Simulation summary

Compound & Symmetry & Functional & Remark & Result \\
\hline
Li₂Mg₅Ga₄Te₁₂ & Pc & DFT (r2SCAN) & - & calculated band gap 2.00 eV \\
HgBeTe₂(105) surface & I4̄2d & r²SCAN+rVV10 & may be polar & surface energy 0.46 J/m2 \\